First-principles data

free-standing ZrO₂ slab (parent phase: monoclinic P21/c, orientation: (001), cation layers: 6), 2×1 cell, bare, 1 La on Zr sites and 1 F on O sites per 54 Å² cell, dopants in the middle layers
functional: r2SCAN on r2SCAN+rVV10 geometries
remark: not checked against measurements
lanthanum dissolution energy (hexagonal La₂O₃ + HF in, monoclinic ZrO₂ + H₂O out): -0.689 eV per La
abs. change in face-to-face E_vac offset (doped vs. undoped): 0.00 eV